Relaxed structures from a DFT study of the reaction Ga(C2H5)3(g) → Ga(C2H5)2* + C2H5* (dissociative adsorption; Ga(C2H5)2 goes to the N atom and C2H5 to the Al atom) at two top atoms that face each other across a trough (bare Al and bare N) on clean AlN(10-10)

They can include metastable forms and reference structures, such as a clean host or a free molecule. Learned potentials proposed many of the starting structures, and made any amorphous part.

A slab (Al48C6GaH31N48), relaxed in r2SCAN+rVV10 with the first 48 atoms held:
134
Lattice="12.4152 0 0 0 9.9456 0 0 0 25" pbc="T T F"
H 0 4.48 6
H 3.104 4.48 6
H 6.208 4.48 6
H 9.311 4.48 6
H 0 9.453 6
H 3.104 9.453 6
H 6.208 9.453 6
H 9.311 9.453 6
H 0 2.213 6.542
H 3.104 2.213 6.542
H 6.208 2.213 6.542
H 9.311 2.213 6.542
H 0 7.186 6.542
H 3.104 7.186 6.542
H 6.208 7.186 6.542
H 9.311 7.186 6.542
Al 0 0 7.501
Al 3.104 0 7.501
Al 6.208 0 7.501
Al 9.311 0 7.501
N 0 1.898 7.501
N 3.104 1.898 7.501
N 6.208 1.898 7.501
N 9.311 1.898 7.501
Al 0 4.973 7.501
Al 3.104 4.973 7.501
Al 6.208 4.973 7.501
Al 9.311 4.973 7.501
N 0 6.871 7.501
N 3.104 6.871 7.501
N 6.208 6.871 7.501
N 9.311 6.871 7.501
Al 1.552 2.486 8.397
Al 4.656 2.486 8.397
Al 7.76 2.486 8.397
Al 10.863 2.486 8.397
N 1.552 4.385 8.397
N 4.656 4.385 8.397
N 7.76 4.385 8.397
N 10.863 4.385 8.397
Al 1.552 7.459 8.397
Al 4.656 7.459 8.397
Al 7.76 7.459 8.397
Al 10.863 7.459 8.397
N 1.552 9.357 8.397
N 4.656 9.357 8.397
N 7.76 9.357 8.397
N 10.863 9.357 8.397
N 1.569 1.877 10.189
N 4.652 1.878 10.176
N 7.755 1.876 10.177
N 10.87 1.877 10.183
Al 1.555 4.932 10.198
Al 4.653 4.935 10.194
Al 7.759 4.937 10.195
Al 10.865 4.933 10.197
N 1.556 6.849 10.18
N 4.654 6.845 10.171
N 10.861 6.847 10.175
N 7.757 6.85 10.178
Al 1.553 9.917 10.192
Al 4.655 9.923 10.185
Al 7.755 9.914 10.196
Al 10.86 9.915 10.196
Al 9.31 2.48 11.045
Al 3.113 7.444 11.049
Al 6.198 7.444 11.042
Al 9.311 7.455 11.039
Al 12.414 7.453 11.037
Al 0.018 2.48 11.062
Al 3.121 2.487 11.095
Al 6.194 2.489 11.055
N 0 4.364 11.084
N 3.106 4.371 11.087
N 6.208 4.375 11.08
N 9.311 4.365 11.087
N 3.114 9.334 11.085
N 6.193 9.33 11.092
N 9.306 9.34 11.093
N 12.414 9.339 11.082
N 6.209 1.856 12.848
N 0.021 1.856 12.896
N 3.133 1.86 12.929
N 9.312 1.853 12.886
Al 6.19 4.92 12.944
N 3.123 6.832 12.884
N 6.196 6.843 12.873
N 9.31 6.826 12.873
N 12.405 6.817 12.865
Al 3.068 9.917 12.904
Al 6.223 9.92 12.918
Al 12.409 9.897 12.945
Al 0.007 4.915 12.951
Al 3.117 4.909 12.955
Al 9.308 4.922 12.957
Al 9.306 9.901 12.967
Al 7.75 2.595 13.515
Al 10.873 2.593 13.518
Al 1.547 7.535 13.497
Al 7.759 7.565 13.501
Al 10.863 7.561 13.515
Al 1.576 2.586 13.634
Al 4.657 7.512 13.618
Al 4.703 2.549 13.737
N 4.658 4.346 13.732
N 7.75 4.349 13.722
N 10.863 4.343 13.725
N 1.556 4.359 13.724
N 1.55 9.283 13.697
N 7.742 9.313 13.737
N 10.861 9.311 13.731
N 4.632 9.335 13.774
H 1.282 1.231 15.088
H 5.841 2.932 15.322
H 5.615 6.938 15.386
Ga 4.477 0.143 15.613
H 6.596 1.408 15.691
H 2.361 2.597 15.74
C 5.638 1.947 15.782
H 3.89 7.247 15.849
C 1.809 1.669 15.961
C 4.941 7.293 16.191
C 2.712 0.555 16.471
H 2.135 9.572 16.501
H 1.013 1.964 16.654
C 5.347 8.668 16.723
H 6.436 8.751 16.745
H 5.021 6.466 16.904
C 5.373 2.322 17.25
H 4.431 2.865 17.346
H 2.995 0.779 17.505
H 6.166 2.962 17.642
H 4.994 8.762 17.754
H 5.312 1.443 17.894

A slab (Al48C6GaH31N48), relaxed in r2SCAN+rVV10 with the first 48 atoms held:
134
Lattice="12.4152 0 0 0 9.9456 0 0 0 25" pbc="T T F"
H 0 4.48 6
H 3.104 4.48 6
H 6.208 4.48 6
H 9.311 4.48 6
H 0 9.453 6
H 3.104 9.453 6
H 6.208 9.453 6
H 9.311 9.453 6
H 0 2.213 6.542
H 3.104 2.213 6.542
H 6.208 2.213 6.542
H 9.311 2.213 6.542
H 0 7.186 6.542
H 3.104 7.186 6.542
H 6.208 7.186 6.542
H 9.311 7.186 6.542
Al 0 0 7.501
Al 3.104 0 7.501
Al 6.208 0 7.501
Al 9.311 0 7.501
N 0 1.898 7.501
N 3.104 1.898 7.501
N 6.208 1.898 7.501
N 9.311 1.898 7.501
Al 0 4.973 7.501
Al 3.104 4.973 7.501
Al 6.208 4.973 7.501
Al 9.311 4.973 7.501
N 0 6.871 7.501
N 3.104 6.871 7.501
N 6.208 6.871 7.501
N 9.311 6.871 7.501
Al 1.552 2.486 8.397
Al 4.656 2.486 8.397
Al 7.76 2.486 8.397
Al 10.863 2.486 8.397
N 1.552 4.385 8.397
N 4.656 4.385 8.397
N 7.76 4.385 8.397
N 10.863 4.385 8.397
Al 1.552 7.459 8.397
Al 4.656 7.459 8.397
Al 7.76 7.459 8.397
Al 10.863 7.459 8.397
N 1.552 9.357 8.397
N 4.656 9.357 8.397
N 7.76 9.357 8.397
N 10.863 9.357 8.397
N 1.553 1.874 10.179
N 4.655 1.875 10.176
N 7.758 1.87 10.178
N 10.861 1.876 10.178
Al 1.553 4.947 10.197
Al 4.655 4.943 10.193
Al 7.762 4.942 10.193
Al 10.866 4.94 10.198
N 4.653 6.847 10.174
N 10.87 6.85 10.183
N 1.563 6.854 10.186
N 7.757 6.853 10.177
Al 1.551 9.905 10.194
Al 4.656 9.912 10.186
Al 7.755 9.906 10.2
Al 10.859 9.909 10.194
Al 3.104 2.491 11.039
Al 6.208 2.477 11.041
Al 9.309 2.481 11.047
Al 12.413 2.487 11.042
Al 9.312 7.453 11.045
N 0.003 4.372 11.092
N 3.104 4.372 11.088
N 6.21 4.358 11.075
N 9.312 4.365 11.087
Al 3.119 7.443 11.087
Al 0.013 7.452 11.062
Al 6.193 7.45 11.056
N 3.117 9.334 11.075
N 6.193 9.341 11.099
N 9.306 9.338 11.092
N 12.409 9.337 11.076
N 6.202 1.84 12.885
N 9.304 1.849 12.886
N 3.116 1.851 12.872
N 12.408 1.856 12.87
Al 6.218 4.934 12.925
N 0.019 6.831 12.906
N 3.119 6.839 12.917
N 6.207 6.834 12.851
N 9.318 6.824 12.88
Al 3.085 9.895 12.897
Al 6.205 9.885 12.949
Al 12.408 9.901 12.934
Al 0.007 4.928 12.971
Al 3.098 4.94 12.958
Al 9.315 4.925 12.959
Al 9.304 9.892 12.965
Al 1.553 2.579 13.513
Al 4.658 2.611 13.506
Al 7.753 2.592 13.528
Al 10.86 2.593 13.521
Al 7.754 7.548 13.514
Al 10.87 7.565 13.523
Al 1.568 7.575 13.603
N 1.558 4.326 13.734
N 7.756 4.343 13.718
N 10.864 4.341 13.732
N 4.664 4.355 13.709
N 1.551 9.345 13.668
N 7.747 9.301 13.733
N 10.863 9.316 13.729
Al 4.688 7.427 13.76
N 4.623 9.303 13.762
H 5.407 6.023 15.213
H 2.261 6.975 15.501
Ga 4.451 9.143 15.734
C 5.262 6.976 15.756
H 6.291 7.355 15.888
H 0.777 7.928 15.922
H 6.75 0.174 16.101
C 1.796 7.674 16.235
H 2.072 9.807 16.199
H 5.504 1.361 16.461
C 2.631 8.929 16.53
C 5.805 0.315 16.636
H 3.803 5.929 16.979
C 4.716 6.509 17.115
H 1.691 7.019 17.102
H 5.437 5.859 17.616
H 2.754 9.021 17.612
H 4.488 7.33 17.797
C 5.98 0.081 18.136
H 6.351 9.018 18.336
H 6.693 0.779 18.584
H 5.037 0.19 18.678

A slab (Al48C6GaH31N48), relaxed in r2SCAN+rVV10 with the first 48 atoms held:
134
Lattice="12.4152 0 0 0 9.9456 0 0 0 25" pbc="T T F"
H 0 4.48 6
H 3.104 4.48 6
H 6.208 4.48 6
H 9.311 4.48 6
H 0 9.453 6
H 3.104 9.453 6
H 6.208 9.453 6
H 9.311 9.453 6
H 0 2.213 6.542
H 3.104 2.213 6.542
H 6.208 2.213 6.542
H 9.311 2.213 6.542
H 0 7.186 6.542
H 3.104 7.186 6.542
H 6.208 7.186 6.542
H 9.311 7.186 6.542
Al 0 0 7.501
Al 3.104 0 7.501
Al 6.208 0 7.501
Al 9.311 0 7.501
N 0 1.898 7.501
N 3.104 1.898 7.501
N 6.208 1.898 7.501
N 9.311 1.898 7.501
Al 0 4.973 7.501
Al 3.104 4.973 7.501
Al 6.208 4.973 7.501
Al 9.311 4.973 7.501
N 0 6.871 7.501
N 3.104 6.871 7.501
N 6.208 6.871 7.501
N 9.311 6.871 7.501
Al 1.552 2.486 8.397
Al 4.656 2.486 8.397
Al 7.76 2.486 8.397
Al 10.863 2.486 8.397
N 1.552 4.385 8.397
N 4.656 4.385 8.397
N 7.76 4.385 8.397
N 10.863 4.385 8.397
Al 1.552 7.459 8.397
Al 4.656 7.459 8.397
Al 7.76 7.459 8.397
Al 10.863 7.459 8.397
N 1.552 9.357 8.397
N 4.656 9.357 8.397
N 7.76 9.357 8.397
N 10.863 9.357 8.397
N 1.556 1.876 10.178
N 4.653 1.879 10.177
N 7.743 1.877 10.191
N 10.861 1.877 10.188
Al 1.55 4.934 10.194
Al 4.656 4.933 10.193
Al 7.759 4.93 10.197
Al 10.863 4.931 10.197
N 1.552 6.85 10.176
N 4.658 6.846 10.171
N 7.761 6.847 10.177
N 10.866 6.846 10.175
Al 1.556 9.917 10.196
Al 4.655 9.926 10.184
Al 7.76 9.917 10.194
Al 10.867 9.916 10.196
Al 3.107 7.445 11.034
Al 6.207 7.445 11.034
Al 0 7.455 11.041
Al 9.316 7.453 11.039
Al 0.009 2.478 11.062
Al 3.11 2.492 11.069
Al 6.182 2.488 11.089
Al 9.299 2.477 11.059
N 3.103 4.377 11.075
N 6.207 4.37 11.083
N 9.311 4.36 11.086
N 12.413 4.363 11.083
N 0.006 9.341 11.091
N 3.121 9.331 11.095
N 6.195 9.334 11.085
N 9.314 9.339 11.083
N 9.292 1.849 12.904
N 0.007 1.852 12.905
N 3.094 1.861 12.858
N 6.167 1.859 12.925
Al 0.006 4.917 12.949
Al 3.115 4.918 12.939
Al 6.189 4.905 12.949
N 0.001 6.822 12.871
N 3.116 6.842 12.871
N 6.198 6.827 12.87
N 9.323 6.81 12.866
Al 3.084 9.927 12.919
Al 6.247 9.921 12.905
Al 9.31 4.91 12.955
Al 0.004 9.897 12.962
Al 9.319 9.893 12.955
Al 10.859 2.587 13.529
Al 1.553 7.548 13.515
Al 4.66 7.538 13.528
Al 7.768 7.531 13.496
Al 10.866 7.555 13.517
Al 1.565 2.588 13.596
Al 7.731 2.584 13.581
N 4.651 4.349 13.711
N 7.753 4.347 13.723
N 10.866 4.338 13.726
N 1.559 4.36 13.709
N 1.567 9.299 13.724
N 7.761 9.276 13.682
N 10.867 9.304 13.732
Al 4.593 2.549 13.763
N 4.681 9.337 13.794
H 1.881 1.107 15.175
Ga 4.894 0.19 15.638
H 3.994 3.153 15.643
H 6.828 1.878 15.726
H 7.487 0.243 15.833
C 3.79 2.077 15.8
H 1.722 2.836 15.793
C 2.263 1.879 15.876
C 6.692 0.885 16.208
H 2.822 8.87 16.263
H 4.237 7.891 16.594
C 3.808 8.895 16.743
H 1.944 1.471 16.838
H 4.202 1.995 16.814
C 6.803 1.076 17.721
H 7.743 1.555 18.009
H 5.995 1.687 18.133
H 6.764 0.11 18.23
C 3.669 9.167 18.239
H 3.292 0.231 18.432
H 2.978 8.472 18.726
H 4.627 9.088 18.755
